Computed values

When monoclinic Co2Pd4Ni5 (C2/m, monoclinic) is calculated with optPBE-vdW, the calculated band gap E_g is 0.0 eV.

We ran SevenNet-l3i5 (machine-learned potential) on the (100) surface plane of orthorhombic BiAlO3 (Pnma, orthorhombic) (film 8.1 angstroms in thickness) and found that its surface energy is 0.9 J/m2.

We ran PET-OMat-S (machine-learned potential) on tetragonal Zr5GaIn2 (I4/mcm, tetragonal) and found that its elastic tensor component C44 is 24.27 GPa, its largest normal-mode wavenumber at the simulation cell's Brillouin-zone center is 215.6 cm⁻¹, its Poisson's ratio (Voigt–Reuss–Hill average) is 0.320, its speed of sound (longitudinal, polycrystalline) is 4.637 km s⁻¹, its transverse sound velocity v_t of the polycrystalline aggregate is 2.388 km s⁻¹ and its Θ_D (elastic) is 284.8 K.

When the (110) surface plane of orthorhombic Y3RhPd2InSn2 (Amm2, orthorhombic) (film 7.1 angstroms in thickness) is calculated with DFT-r2SCAN, the density of states N(E) averaged over approximately E_F ± 0.2 eV is 0.464 states/eV per atom.

We ran DFT-HSE06 on Al(As) (q = 0) in monoclinic ordered In0.75Al0.25As0.25Sb0.75 (C2, monoclinic) (48-atom supercell, referenced to the pure elements) (remark: doubtful: it includes the strain energy of another functional's geometry) and found that its defect formation enthalpy ΔH_f is 2.4 eV.

We ran DFT-r2SCAN on a (100) film of Co2PtSi2 (about 13 Å thick (on the ordered crystal's own axes), with Ir for the outermost Co) and found that its WF is 4.9 eV.

We ran DFT-r2SCAN on V(N) (q = 0) in triclinic Hf6C3N2O (P-1, triclinic) (36-atom supercell, referenced to the pure elements) (remark: doubtful) and found that its defect formation enthalpy ΔH_f is 3.6 eV.

We ran DFT-r2SCAN on Ni(Si) in orthorhombic MgCu2SiS4 (Pmn2_1, orthorhombic) (on 1 of 4 sublattice sites) (remark: doubtful: the moment doesn't fit the electron count, so bands are partly filled on this k-mesh) and found that its total spin magnetic moment of the cell is 2.109 μ_B and its largest on-site spin moment is 1.292 μ_B.